DFT results

r²SCAN gives Sn on In's site with added H near the interface of amorphous HfO2 on amorphous In2O3 (0.3 Å into the amorphous In2O3 from interface 1) (remark: one site in one model; one charge is only metastable; its depth differs with its charge; the same calculation in HSE06 missed its lab check) an ε(+2/+1) − E$_{VBM}$, a-In$_2$O$_3$ of 2.77 eV and an ε(+2/0) − E$_{VBM}$, a-In$_2$O$_3$ of 2.15 eV.